Simulation summary

When CoPd3Si8 in Pm-3m is calculated with PBEsol (remark: without LO-TO splitting), the maximum zone-center phonon frequency (no LO-TO splitting) is 396 cm⁻¹.
We ran r2SCAN on CaMgYWO6 in Cm (remark: without LO-TO splitting) and found that its maximum zone-center phonon frequency (no LO-TO splitting) is 773 cm⁻¹.
We ran PBEsol on Ti2Rh in I4/mmm (remark: without LO-TO splitting) and found that its maximum zone-center phonon frequency (no LO-TO splitting) is 346 cm⁻¹.
When TiNbMo2O6 in R3 is calculated with PBEsol (remark: doubtful; without LO-TO splitting), the maximum zone-center phonon frequency (no LO-TO splitting) is 613 cm⁻¹.
We ran HISS on LaAg2GeSi in I4mm ((001) plane strained biaxially by +2.4%) (remark: without LO-TO splitting) and found that its maximum zone-center phonon frequency (no LO-TO splitting) is 367 cm⁻¹.
We ran PBEsol on TiOs2Pb in Fm-3m (remark: without LO-TO splitting) and found that its maximum zone-center phonon frequency (no LO-TO splitting) is 191 cm⁻¹.
We ran r2SCAN+D3(BJ) on Si3GeTe4I4 in P1 (remark: without LO-TO splitting) and found that its maximum zone-center phonon frequency (no LO-TO splitting) is 484 cm⁻¹.
When gamma-CsPbI3 ((001) plane strained biaxially by -0.5%) is calculated with r2SCAN (remark: without LO-TO splitting), the maximum zone-center phonon frequency (no LO-TO splitting) is 116 cm⁻¹.
We ran MACE-MPA-0 (machine-learned potential) on Y2Pd2Ge in Immm (remark: without LO-TO splitting) and found that its maximum zone-center phonon frequency (no LO-TO splitting) is 189 cm⁻¹.
When Si4Ge3Sn in R3m is calculated with PET-OMat-S (machine-learned potential) (remark: without LO-TO splitting), the maximum zone-center phonon frequency (no LO-TO splitting) is 461 cm⁻¹.
When Ag2Al2S2TeSe in P1 is calculated with r2SCAN (remark: without LO-TO splitting), the maximum zone-center phonon frequency (no LO-TO splitting) is 426 cm⁻¹.
We ran r2SCAN on BSi2As in I-42d ((001) plane strained biaxially by -0.75%) (remark: without LO-TO splitting) and found that its maximum zone-center phonon frequency (no LO-TO splitting) is 766 cm⁻¹.
We ran PBEsol on RbCa2Cl5 in Immm (remark: without LO-TO splitting) and found that its maximum zone-center phonon frequency (no LO-TO splitting) is 253 cm⁻¹.
We ran r2SCAN on GaAl3N2As2 in Cmm2 (remark: without LO-TO splitting) and found that its maximum zone-center phonon frequency (no LO-TO splitting) is 530 cm⁻¹.
When In2PdNi in P4/mmm (+4.5% shear strain between [001] and [100]) is calculated with HSEsol (remark: without LO-TO splitting), the maximum zone-center phonon frequency (no LO-TO splitting) is 208 cm⁻¹.
We ran MACE-MPA-0 (machine-learned potential) on Zr4Ta4AgAu3 in I4mm (remark: without LO-TO splitting) and found that its maximum zone-center phonon frequency (no LO-TO splitting) is 185 cm⁻¹.